crystal & symmetry & method & remark & mixing enthalpy with respect to P4/mmm HfTi2InC and P4/mmm HfV2InC [meV atom⁻¹] \\
\hline
HfTiVInC & Pmmm & r2SCAN+SOC & doubtful: the cell and its end members may not have kept one structure & -22.45 \\
Hf2Ti3VIn2C2 & Fmmm & r²SCAN & doubtful: the cell and its end members may not have kept one structure & 3.301 \\